Zn6PtMg2 (C2/m) by r2SCAN → interband ε2 (3 eV) 12, interband ε2 (5 eV) 4.2
ordered AuIn1.5Ga4.5 (Immm) by r2SCAN → interband ε2 (0.5 eV) 185, interband ε2 (0.75 eV) 131, interband ε2 (1 eV) 89, interband ε2 (1.25 eV) 62, interband ε2 (1.5 eV) 52, interband ε2 (2 eV) 33
CuRhSr2 (Amm2) by r2SCAN → interband ε2 (3 eV) 9.5, interband ε2 (5 eV) 3.3
Zr4Mg2Sc (Cmmm) by r2SCAN → interband ε2 (0.5 eV) 93, interband ε2 (0.75 eV) 66, interband ε2 (1 eV) 50, interband ε2 (1.25 eV) 37, interband ε2 (1.5 eV) 29, interband ε2 (2 eV) 19
Nb4GeC2S (P-6m2) by r2SCAN → interband ε2 (0.5 eV) 52, interband ε2 (0.75 eV) 44, interband ε2 (1 eV) 39, interband ε2 (1.25 eV) 49, interband ε2 (1.5 eV) 38, interband ε2 (2 eV) 19
Ga7Pd2Mg3 (R-3m) by r2SCAN → interband ε2 (3 eV) 12, interband ε2 (5 eV) 4.9
In2Rh3Mg (P-3m1) by r2SCAN → interband ε2 (0.5 eV) 36, interband ε2 (0.75 eV) 22, interband ε2 (1 eV) 25, interband ε2 (1.25 eV) 26, interband ε2 (1.5 eV) 22, interband ε2 (2 eV) 19
BiPd6Sr2Sb (C2/m) by r2SCAN → interband ε2 (3 eV) 9.6, interband ε2 (5 eV) 4.4